Simulation summary

Within Stillinger-Weber (force field), the (010) surface of HgZnSSe in Pm (6.0 Å film) is found to have a surface energy of 0.8 J/m².